Calculated properties

Co4GeSn (P-6m2) by MACE-MPA-0 (machine-learned potential) → shear modulus (Hill average) 40.17 GPa, Young's modulus (Hill average) 112.3 GPa, elastic constant C11 273.6 GPa, elastic constant C12 196.3 GPa, elastic constant C13 97.96 GPa, elastic constant C33 315.3 GPa